Computed values

## Mn$_3$GaC (space group Pm$\bar{3}$m)
r2SCAN meta-GGA results
enthalpy of formation: -0.16 eV per atom

## Cs$_2$GeTe$_4$ (space group Pnma)
HSE06+D3 results
enthalpy of formation: -0.69 eV per atom

## YAuAl$_2$ (space group Cmcm)
r2SCAN, from the Fermi surface results
⟨ħω_p⟩: 3.66 eV

## hexagonal InGaO$_3$ (space group P6$_3$/mmc)
r2SCAN meta-GGA results
maximum directional lattice thermal conductivity at 300 K from the Boltzmann transport equation with r2SCAN: 24.00 W/m·K